First-principles data

RuH2(PF3)3* on CO-precovered Ru(0001), 5.7 CO nm⁻², 1.59 nm² cell by r²SCAN+rVV10//rev-vdW-DF2 (remark: the same calculation in rev-vdW-DF2 missed its lab check on clean surfaces) → E_form using solid Ru and HF, PH3 and H2 gases as references -9.45 eV
Co(PF3)3 adsorbed on Si-terminated CoSi2(111) by r²SCAN+rVV10//rev-vdW-DF2 (remark: the same calculation in rev-vdW-DF2 missed its lab check) → E_form using solid Co and HF, PH3 and H2 gases as references -7.38 eV
cyclic CH(O)CHCHCHCHCH adsorbed on the Mo(111) surface by RPBE//rev-vdW-DF2 (remark: the same calculation in rev-vdW-DF2 missed its lab check) → formation energy taking H2O(g), CH4(g) and H2(g) as reference states 6.84 eV
one F atom replacing one O atom in amorphous In-Ga-Zn oxide (In:Ga:Zn atomic ratio 5:1:3), at an O site originally bonded to Ga at 1.88 Å, In at 2.16 Å, In at 2.18 Å, In at 2.23 Å, Fermi level at the conduction band minimum, against ½F2 and ½O2 by HISS (remark: a learned potential made the glass; not checked against measurements; one site in one model) → E_f (q = +1) -0.94 eV
SiC adsorbate on TaSi2(10-12), Si-terminated by r²SCAN+rVV10//rev-vdW-DF2 (remark: the same calculation in rev-vdW-DF2 missed its lab check) → formation energy taking CH4(g), SiH4(g) and H2(g) as reference states 0.76 eV
iridium (Ir) in Fm-3m, lattice vacancy, in a larger cell of 256 sites by RPBE (remark: the same calculation in r2SCAN missed its lab check on diffusion in compounds, but not in pure metals) → formation energy 1.53 eV
an O vacancy near the interface of monoclinic HfO2(001) on amorphous SiO2, 1.7 Å into the monoclinic HfO2 from interface 2, at a site bonded to 3 Hf, Fermi level at the VBM of monoclinic HfO2, against O2 molecules by r2SCAN (remark: one site in one model; not converged with the cell's size; not checked against measurements) → E_f (q = +2) 0.19 eV
vacant Ge site near the interface between a pseudomorphic Si0.5Ge0.5 layer and its Si(001) substrate, 0.7 Å into the Si0.5Ge0.5 from interface 1, at a site bonded to 1 Ge + 3 Si, Fermi level at the VBM of Si0.5Ge0.5, against Ge by r2SCAN (remark: one site in one model; a nearby site is lower; a lower state of another sort isn't counted; includes a wider rearrangement of the stack; not checked against measurements) → E_f (q = 0) 3.11 eV, E_f (q = -1) 3.29 eV
Co(tmeda)(C2H4) adsorbed on Co(0001), tmeda: tetramethylethylenediamine by RPBE//rev-vdW-DF2 (remark: the same calculation in rev-vdW-DF2 missed its lab check) → E_form using solid Co and CH4, NH3 and H2 gases as references 10.14 eV
Co(tmeda)(C2H4)Cl adsorbed on Al/Co-terminated CoAl(110), tmeda: tetramethylethylenediamine by optB88-vdW//rev-vdW-DF2 (remark: the same calculation in rev-vdW-DF2 missed its lab check; a pose with a barely broken bond is lower; some starts fell apart, so it may be short-lived) → E_form (ref. Co(s), CH4(g), NH3(g), HCl(g), H2(g)) 5.04 eV
one N atom replacing one O atom in amorphous In-Ga-Zn oxide (In:Ga:Zn atomic ratio 1:1:4), at an O site originally bonded to Ga at 1.84 Å, Ga at 1.88 Å, Zn at 2.02 Å, Zn at 2.25 Å, Fermi level at the conduction band minimum, against ½N2 and ½O2 by HSE06 (remark: a learned potential made the glass; not checked against measurements, and a related check on crystals missed; one site in one model; includes a lasting rearrangement of the glass) → E_f (q = -1) 3.65 eV
CH3CH2CH2CH2 adsorbed on Si-terminated ZrSi2(021) (axes c < a < b) by rev-vdW-DF2 (remark: this method missed its lab check) → formation energy ΔEf with respect to gaseous CH4 and H2 1.38 eV
CHCHCHCHCHCH adsorbate on Rh(111) by rev-vdW-DF2 (remark: this method missed its lab check) → formation energy ΔEf with respect to gaseous CH4 and H2 4.81 eV
O-vacancy defect near the interface of an amorphous HfO2 film on amorphous InGaZnO4, 2.0 Å into the amorphous InGaZnO4 from interface 2, at a site bonded to 2 Ga + 1 In + 1 Zn, Fermi level at the VBM of amorphous InGaZnO4, against O2 molecules by r2SCAN (remark: one site in one model; not checked against measurements) → E_f (q = 0) 4.32 eV
AlH2Cp adsorbed on Al/Rh-terminated RhAl(110) by r²SCAN+rVV10//rev-vdW-DF2 (remark: the same calculation in rev-vdW-DF2 missed its lab check; some starts fell apart, so it may be short-lived) → formation energy (against AlH2Cp(g)) -3.82 eV, reaction energy of formation from solid aluminum, gaseous CH4 and gaseous H2 3.59 eV
CH2CHCHCH adsorbed on Si-terminated C54-TiSi2(111) by optB88-vdW//rev-vdW-DF2 (remark: the same calculation in rev-vdW-DF2 missed its lab check; the surface itself rearranges) → formation energy ΔEf with respect to gaseous CH4 and H2 3.82 eV
SiHF adsorbed on Si-terminated tetragonal MoSi2(112) by rev-vdW-DF2 (remark: this method missed its lab check) → formation energy taking HF(g), SiH4(g) and H2(g) as reference states -1.69 eV
interstitial O in amorphous In-Ga-Zn oxide (In:Ga:Zn = 3:2:1), at a site where it rests at charge 0 as a peroxide ion, with O bonded to In at 2.13 Å, and O bonded to In at 2.26 Å, In at 2.36 Å, In at 2.37 Å, Fermi level at the conduction band minimum, against ½O2 by DD-PBE0 (remark: a learned potential made the glass; not checked against measurements, and a related check on crystals missed; a single hole may be bound too weakly; one site in one model) → E_f (q = -1) 0.37 eV
O-vacancy defect near the interface of an amorphous Al2O3 film on amorphous In3GaZn2O8, 4.2 Å into the amorphous Al2O3 from interface 1, at a site bonded to 3 Al, Fermi level at the VBM of amorphous In3GaZn2O8, against O2 molecules by HSE06 (remark: one site in one model; not converged with the cell's size; a lower structure may be missing; not checked against measurements) → E_f (q = +2) -0.99 eV
one added water molecule (whole or as two hydroxyls) in amorphous Ga-Zn oxide (Ga:Zn = 5:1), at a site beside a void where it rests at charge 0 as two hydroxyls, with O bonded to Ga at 1.97 Å, Ga at 2.08 Å, Ga at 2.11 Å, and O bonded to Ga at 1.86 Å, Ga at 2.15 Å, Fermi level at the conduction band minimum, against water vapour by HISS (remark: a learned potential made the glass; not checked against measurements, and a related check on crystals missed; without dispersion; one site in one model) → E_f (q = 0) -0.14 eV
substitutional Cl at the O site in low-density amorphous InGaZnO4 (ρ = 4.75 g/cm³), at an O site originally bonded to Ga at 1.83 Å, Zn at 2.00 Å, In at 2.06 Å, Fermi level at the conduction band minimum, against ½Cl2 and ½O2 by DD-PBE0 (remark: a learned potential made the glass; not checked against measurements; one site in one model; the ion has left its site, so it's more like an interstitial near a neutral vacancy) → E_f (q = -1) 1.72 eV
CNH adsorbed on Hf/N-terminated HfN(100) by RPBE//rev-vdW-DF2 (remark: the same calculation in rev-vdW-DF2 missed its lab check; the program warned about an electronic state) → formation energy taking CH4(g), NH3(g) and H2(g) as reference states 2.42 eV
an O vacancy near the interface of HfO2/SiO2 on Si(001), 2.1 Å into the amorphous SiO2 from interface 2, the first interface of SiO2 with HfO2, at a site bonded to 2 Si, Fermi level at the VBM of Si, against O2 molecules by HSE06 (remark: one site in one model; includes a wider rearrangement of the stack; not converged with the cell's size; not checked against measurements) → E_f (q = +1) 5.68 eV
interstitial O in amorphous In-Ga-Zn oxide (In:Ga:Zn = 2:1:1), at a site where it rests at charge 0 as a peroxide ion, with O bonded to In at 2.12 Å, In at 2.22 Å, and O bonded to Zn at 2.01 Å, In at 2.16 Å, Fermi level at the conduction band minimum, against ½O2 by r2SCAN (remark: a learned potential made the glass; not checked against measurements, and a related check on crystals missed; a single hole may be bound too weakly; one site in one model) → E_f (q = -1) 0.61 eV